{"compound": "RbCsO2", "space_group": "Imm2", "method": "PBE+D3(BJ)", "harmonic mean of the directional hole effective masses [m0]": 1.986, "ΔE_mix vs. Immm CsO and Immm RbO [meV/atom]": 6.540}